DFT results

[PBE] Fe3Co4Ni5 (Pmm2), +3.6% shear deformation between [001] and [010]: net spin moment = 1.47 μ_B/atom